{"formula": "rankinite (Ca3O7Si2)", "case": "(010) face, outermost layer Ca, subsurface Ca, Ca and 3 O, from the bulk band edges", "xc": "HSE06", "E_vac − E_VBM [eV]": 6.12}